Calculations on trigonal Sb2Te (0001) on a trigonal Si3N4 (10-10) substrate with r2SCAN+rVV10 yield a shortest interatomic distance across the interface of 2.05 Å and an interfacial dipole of 0.27 eV.

With r2SCAN+rVV10, we obtain for Cu3Au-type VIr3 (111) on a tetragonal MnIr (101) substrate an interfacial work of separation of 5.57 J m⁻², a shortest interatomic distance across the interface of 2.65 Å and a work function of VIr3 minus that of MnIr of 0.52 eV.

Calculations on the interface between HfSn and ZnO (0001) with r²SCAN yield a γ_int of -2.70 J m⁻².

Calculations on monoclinic Te2O5 (001) on a monoclinic Nb2O5 (100) substrate with r2SCAN+rVV10 with HSE06 band edges yield a VBO (Te2O5 relative to Nb2O5) of 0.27 eV and a CBO (Te2O5 relative to Nb2O5) of -0.51 eV.